Computed values

## ε-Au₃In(100) slab, 4.8 Å slab
DFT (PBE) results
surface energy: 0.56 J/m2